Calculated properties

Zn2SnO4 (P4122) with 1.56% of the O atoms replaced by F (7.7×10²⁰ cm⁻³), periodic array of neutral dopants, site beside 3 Zn and 1 Sn, at the undoped r2SCAN lattice, site symmetry 1, no spin-orbit coupling by LAK on r2SCAN geometries (remark: not checked against measurements; another form is close in energy, and other methods may prefer it) -> EF − E_CBM 0.936 eV
Zn2SnO4 (P4122) with In on 12.5% of the Zn sites (3.1×10²¹ cm⁻³), periodic array of neutral dopants, site beside 4 O, at the undoped r2SCAN lattice, site symmetry 2, no spin-orbit coupling by r2SCAN (remark: not checked against measurements; another form is close in energy, and other methods may prefer it; the Fermi level is uncertain) -> EF − E_CBM 1.899 eV
rutile GeO2:F (P42/mnm) with F_O on 2.08% of O sites, 1.5×10²¹ cm⁻³, periodic array of neutral dopants, at the undoped r2SCAN lattice, no spin-orbit coupling by r2SCAN (remark: not checked against measurements) -> EF − EC (rigid-band approximation, undoped host at the same electron concentration) 1.286 eV, g(EF) of the undoped host in the rigid-band model at equal electron concentration 2.3e+21 per eV per cm³
F-43m AlAs with [S_As] = 1.4×10²¹ cm⁻³ (6.25% of As sites), periodic array of neutral dopants, at the undoped r2SCAN lattice, no spin-orbit coupling by r2SCAN (remark: not checked against measurements) -> electron Fermi energy (EF − Ec) with the donors replaced by host atoms and their electrons compensated by jellium 0.490 eV
BP (F-43m) at a substitutional Si doping level of 6.7×10²⁰ cm⁻³ (B-site dopant fraction x = 1.56%), periodic array of neutral dopants, at the undoped r2SCAN lattice, no spin-orbit coupling by HSE06 on r2SCAN geometries (remark: not checked against measurements) -> electron Fermi energy (EF − Ec) with the donors replaced by host atoms and their electrons compensated by jellium 0.201 eV
InAlP2 (P-4m2) with 1.56% of the P sites occupied by Se (3.4×10²⁰ cm⁻³), ordered alloy, periodic array of neutral dopants, at the undoped r2SCAN lattice, no spin-orbit coupling by r2SCAN (remark: not checked against measurements; the sampled k-points may miss some valleys) -> EF − E_CBM 0.176 eV
GaN (P63mc) with Zr on 2.78% of the Ga sites (1.2×10²¹ cm⁻³), periodic array of neutral dopants, at the undoped r2SCAN lattice, no spin-orbit coupling by r2SCAN (remark: not checked against measurements) -> EF − E_CBM 1.296 eV
F-43m BP with [C_B] = 2.7×10²¹ cm⁻³ (6.25% of B sites), periodic array of neutral dopants, at the undoped r2SCAN lattice, no spin-orbit coupling by TASK on r2SCAN geometries (remark: not checked against measurements; the Fermi level is uncertain) -> EF − E_CBM 0.484 eV
In2O3 (Ia-3) with Ce on 6.25% of the In sites (1.9×10²¹ cm⁻³), periodic array of neutral dopants, site beside 6 O, at the undoped r2SCAN lattice, site symmetry 2, no spin-orbit coupling by TASK on r2SCAN geometries (remark: not checked against measurements; another form is close in energy, and other methods may prefer it; dopant states pin the Fermi level, so the carrier count is an estimate) -> EF − EC (rigid-band approximation, undoped host at the same electron concentration) 0.871 eV, g(EF) of the undoped host in the rigid-band model at equal electron concentration 1.3e+21 per eV per cm³
rutile GeO2 (P42/mnm) containing 7.5×10²⁰ cm⁻³ substitutional Ta on Ge sites (2.08% site fraction), periodic array of neutral dopants, at the undoped r2SCAN lattice, no spin-orbit coupling by LAK on r2SCAN geometries (remark: not checked against measurements; dopant states pin the Fermi level, so the carrier count is an estimate) -> EF − EC (rigid-band approximation, undoped host at the same electron concentration) 0.123 eV, g(EF) of the undoped host in the rigid-band model at equal electron concentration 3.7e+20 per eV per cm³
MgZnO2 (Pmc21) with In on 12.5% of the Mg sites (2.6×10²¹ cm⁻³), ordered alloy, periodic array of neutral dopants, at the undoped r2SCAN lattice, no spin-orbit coupling by LAK on r2SCAN geometries (remark: not checked against measurements) -> EF − EC (rigid-band approximation, undoped host at the same electron concentration) 1.553 eV, g(EF) of the undoped host in the rigid-band model at equal electron concentration 3.4e+21 per eV per cm³
cubic SrTiO3 (Pm-3m) with Y/(Y+Sr) = 3.7% (6.2×10²⁰ cm⁻³), periodic array of neutral dopants, at the undoped r2SCAN lattice, no spin-orbit coupling by TASK on r2SCAN geometries (remark: not checked against measurements; forms that distort the whole host were lower) -> electron Fermi energy (EF − Ec) with the donors replaced by host atoms and their electrons compensated by jellium 0.103 eV
AlP (F-43m) with Se on 6.25% of the P sites (1.5×10²¹ cm⁻³), periodic array of neutral dopants, at the undoped r2SCAN lattice, no spin-orbit coupling by TASK on r2SCAN geometries (remark: not checked against measurements) -> electron Fermi energy (EF − Ec) with the donors replaced by host atoms and their electrons compensated by jellium 0.567 eV
Pmc2₁ MgZnO2 with an Hf-for-Mg substitution level of 3.12% (6.6×10²⁰ cm⁻³), ordered alloy, periodic array of neutral dopants, at the undoped r2SCAN lattice, no spin-orbit coupling by r2SCAN (remark: not checked against measurements; the Fermi level is uncertain) -> EF − E_CBM 1.096 eV
AlAs (F-43m) with Te on 6.25% of the As sites (1.4×10²¹ cm⁻³), periodic array of neutral dopants, at the undoped r2SCAN lattice, no spin-orbit coupling by HSE06 on r2SCAN geometries (remark: not checked against measurements) -> EF − EC (rigid-band approximation, undoped host at the same electron concentration) 0.499 eV, g(EF) of the undoped host in the rigid-band model at equal electron concentration 5e+21 per eV per cm³
GaAlAs2 (P-4m2) with Te on 1.56% of the As sites (3.4×10²⁰ cm⁻³), ordered alloy, periodic array of neutral dopants, at the undoped r2SCAN lattice, no spin-orbit coupling by r2SCAN (remark: not checked against measurements) -> EF − EC (rigid-band approximation, undoped host at the same electron concentration) 0.357 eV, g(EF) of the undoped host in the rigid-band model at equal electron concentration 3.3e+21 per eV per cm³
MgZnO2 (Pmc21) with Si on 6.25% of the Zn sites (1.3×10²¹ cm⁻³), ordered alloy, periodic array of neutral dopants, at the undoped r2SCAN lattice, no spin-orbit coupling by TASK on r2SCAN geometries (remark: not checked against measurements) -> EF − EC (rigid-band approximation, undoped host at the same electron concentration) 1.484 eV, g(EF) of the undoped host in the rigid-band model at equal electron concentration 3.4e+21 per eV per cm³
wz-CdS (P6_3mc) with 1.39% I substitution on the S sublattice, 2.8×10²⁰ cm⁻³, periodic array of neutral dopants, at the undoped r2SCAN+rVV10 lattice, no spin-orbit coupling by LAK on r2SCAN geometries (remark: not checked against measurements) -> EF − EC (rigid-band approximation, undoped host at the same electron concentration) 0.625 eV, g(EF) of the undoped host in the rigid-band model at equal electron concentration 8.5e+20 per eV per cm³
anatase TiO2 (I41/amd) containing 4.6×10²⁰ cm⁻³ substitutional Cl on O sites (0.781% site fraction), periodic array of neutral dopants, at the undoped r2SCAN lattice, site symmetry m, no spin-orbit coupling by TASK on r2SCAN geometries (remark: not checked against measurements; another form is close in energy, and other methods may prefer it) -> electron Fermi energy (EF − Ec) with the donors replaced by host atoms and their electrons compensated by jellium 0.201 eV
InGaZnO4 (R3m) doped with germanium to 4.9×10²⁰ atoms/cm³ (4% of the gallium sites), crystal with Ga and Zn in separate layers, periodic array of neutral dopants, at the undoped r2SCAN lattice, no spin-orbit coupling by TASK on r2SCAN geometries (remark: not checked against measurements) -> EF − E_CBM 0.715 eV
InAs (F-43m) at a substitutional Hf doping level of 5.6×10²⁰ cm⁻³ (In-site dopant fraction x = 3.12%), periodic array of neutral dopants, at the undoped r2SCAN+rVV10 lattice, no spin-orbit coupling by TASK on r2SCAN geometries (remark: not checked against measurements; dopant states pin the Fermi level, so the carrier count is an estimate) -> EF − EC (rigid-band approximation, undoped host at the same electron concentration) 0.922 eV, g(EF) of the undoped host in the rigid-band model at equal electron concentration 4.4e+20 per eV per cm³
α-Ga2O3 (R-3c) with Ta on 6.25% of the Ga sites (2.6×10²¹ cm⁻³), periodic array of neutral dopants, at the undoped r2SCAN lattice, no spin-orbit coupling by LAK on r2SCAN geometries (remark: not checked against measurements; dopant states pin the Fermi level, so the carrier count is an estimate) -> EF − E_CBM 0.712 eV
InSb (F-43m) with Si on 3.12% of the In sites (4.5×10²⁰ cm⁻³), periodic array of neutral dopants, at the undoped r2SCAN+rVV10 lattice, no spin-orbit coupling by r2SCAN (remark: not checked against measurements; the sampled k-points may miss some valleys) -> electron Fermi energy (EF − Ec) with the donors replaced by host atoms and their electrons compensated by jellium 0.938 eV
La-substituted ZnO (P63mc, Zn-site dopant fraction 1.39%, dopant density 5.9×10²⁰ cm⁻³), periodic array of neutral dopants, at the undoped r2SCAN lattice, no spin-orbit coupling by LAK on r2SCAN geometries (remark: not checked against measurements) -> EF − E_CBM 0.817 eV